Simulation summary

beta-CdAg2I4 in I-42m, no. 121; r²SCAN; lowest optical-branch frequency at the BZ center (negative for an imaginary mode) 29.83 cm^-1
Sr2BaCd in P4mm, no. 99; PBEsol; Debye temperature (elastic) 151.2 K